compound, symmetry, functional, result
Rb6PtTe2, Immm, HSE06, calculated Eg^dir 2.80 eV
tetragonal AgBS2, "I-42d, tetragonal", HSE06, calculated Eg^dir 3.14 eV; calculated band gap including spin-orbit coupling 2.99 eV